LDA run on tetragonal Sc4BiTe2Se (space group I4/mmm) (remark: doubtful: it includes the strain energy of another functional's geometry) finished: formation energy = -1.17 eV/atom
r²SCAN run on orthorhombic Pd3In (space group Pmmn), (100) surface plane, thickness t = 4.6 Å finished: mean distance to the nearest neighbour = 2.757 Å, distance between the film's outermost nuclei = 2.313 Å, shortest distance between two atoms = 2.747 Å
WC run on tetragonal Sc4CoNi3 (space group P4/mmm), (110) surface plane, thickness t = 11.0 Å (remark: doubtful: it includes the strain energy of another functional's geometry) finished: surface energy = 1.69 J/m2
PET-OMAD-S (machine-learned potential) run on orthorhombic InGa4As4Sb (space group Imm2) finished: formation energy = -0.23 eV/atom
r²SCAN run on monoclinic RbVP2S7 (space group C2), point defect P_i^×, 33-atom host supercell finished: net spin moment of the cell = 5 μB, largest spin moment on one atom = 1.791 μB
HSE06+D3 run on monoclinic Mo2SSe2Te (space group Cm) finished: mean spacing of the layers = 6.759 Å
LDA run on GeSbTe (space group Pnna), sheet, 2 layers finished: ionization energy = 5.20 eV
optB88-vdW run on hexagonal dinickel germanide (space group P6_3/mmc), point defect As_Ge, site fraction 1/12 (remark: doubtful: it includes the strain energy of another functional's geometry) finished: substitution energy = 0.35 eV
LAK run on trigonal SrPb2Te3 (space group P-3m1) (remark: doubtful: it includes the strain energy of another functional's geometry) finished: formation energy = -0.93 eV/atom
r²SCAN+SOC run on Heusler Rh2CuSn (space group Fm-3m), point defect Pt_Rh, site fraction 1/16 finished: density of states within about 0.4 eV of the Fermi level = 0.379 states/eV per atom
PBEsol run on orthorhombic V2RhPt3 (space group Pmm2), (110) surface plane, thickness t = 4.4 Å finished: surface energy = 2.15 J/m2
LDA run on monoclinic AlInGa4Te3S3 (space group Cm) finished: energy of mixing from In2Ga4Te3S3 and Al2Ga4Te3S3 in the Cm structure = -15.68 meV/atom
r²SCAN+SOC run on hexagonal Sr3PdSn3Bi2 (space group P-62m), (10-10) surface plane, thickness t = 7.1 Å finished: density of states within about 0.2 eV of the Fermi level = 0.253 states/eV per atom
HSE06 run on Ca2BiS (space group R-3m), (11-20) surface, 4.0 Å film (remark: doubtful) finished: electron affinity = 2.74 eV
PBEsol run on tetragonal TaRh5Ga4 (space group P4/mmm) (remark: without LO-TO splitting) finished: highest zone-center phonon frequency = 248 cm-1
optPBE-vdW run on tetragonal RuIr6Ni (space group P4/mmm), point defect Ru_Ni^×, 32-atom host supercell finished: density of states within about 0.4 eV of the Fermi level = 1.011 states/eV per atom
MACE-MPA-0 (machine-learned potential) run on tetragonal CrNi4 (space group I4/m), (001) surface plane, thickness t = 6.9 Å finished: surface energy = 2.72 J/m2
r²SCAN run on tetragonal WRu2Si (space group P4/mmm), (110) surface plane, thickness t = 4.0 Å finished: surface energy = 2.77 J/m2
PBEsol run on monoclinic Cu2SbTe3 (space group Cc), point defect Co_Cu (site 1 of 2), site fraction 1/12 finished: density of states within about 0.4 eV of the Fermi level = 0.471 states/eV per atom
TASK run on trigonal Sn4S3Se5 (space group P3m1), point defect I_Se (site 2 of 5), site fraction 1/15 finished: computed gap between filled and empty levels = 0.000 eV
r²SCAN run on L12 titanium trialuminide (space group Pm-3m), point defect Nb_Ti, site fraction 1/8 finished: density of states within about 0.4 eV of the Fermi level = 0.519 states/eV per atom
PET-OMat-S (machine-learned potential) run on In6NP3As2 (space group Cm), neutral N-on-P antisite (site 2 of 3), 36-atom cell, from the pure elements finished: formation energy = 1.27 eV
HISS run on tetragonal Ru3RhAl4 (space group I4/mmm), (100) surface plane, thickness t = 10.5 Å finished: work function = 4.88 eV
r²SCAN run on 4H(b)-tantalum diselenide finished: density of states within about 0.4 eV of the Fermi level = 0.525 states/eV per atom
r²SCAN run on tetragonal Y4In2O (space group I4/mmm), point defect Y_In^×, 35-atom host supercell finished: mean outward shift of the defect site's first shell of neighbours = 0.104 Å, largest shift of a host atom = 0.397 Å
HSE06 run on Cu4ZnCdSn2S8 (space group C2) finished: volume = 20.9 Å³/atom
PBEsol run on tetragonal Hg2Zn3S4Se (space group I-4m2), (100) surface plane, thickness t = 5.9 Å finished: computed band gap = 1.33 eV
PBEsol run on monoclinic PtPd8Zn2 (space group C2/m) finished: density of states within about 0.4 eV of the Fermi level = 0.980 states/eV per atom
MACE-MPA-0 (machine-learned potential) run on tetragonal CrFeCo2 (space group I-4m2), (100) surface plane, thickness t = 6.9 Å finished: surface energy = 2.60 J/m2
PET-MAD-S 1.6 (machine-learned potential) run on monoclinic Cu4Al4S4Te3Se (space group Pm) finished: transverse speed of sound in a polycrystal = 2.483 km/s, elastic Debye temperature = 295.2 K
HSE06 run on tetragonal Pt5Au (space group P4/mmm), (110) surface plane, thickness t = 3.9 Å finished: work function = 5.75 eV
PBEsol run on La2Cu6Al (space group P-3m1) finished: density of states within about 0.4 eV of the Fermi level = 0.551 states/eV per atom